CdGa4As4Se [R3m], (11-20) surface | G₀W₀@r2SCAN, with the vacuum from r2SCAN | ionisation energy by G0W0: 5.81 eV | electron affinity by G0W0: 4.64 eV
Er2MgSe4 (101) [#62], against: water | band alignment in G0W0 (on r2SCAN's bands) (remark: about 1.5 eV more on a face of like energy; 4f levels left out) | ionisation energy by G0W0: 6.25 eV | electron affinity by G0W0: 2.57 eV | margin for making oxygen at pH 7 by G0W0: 1.00 eV
CaMg2Bi2 (10-11) [#164] | band alignment in G0W0 (on r2SCAN's bands) | ionisation energy by G0W0: 4.39 eV | electron affinity by G0W0 at the most stable face: 2.91 eV
ordered Ga1.5Al0.5O3 (0001) [#148] | band alignment in G0W0 (on r2SCAN's bands) | ionisation energy by G0W0: 8.39 eV | electron affinity by G0W0 at the most stable face: 2.22 eV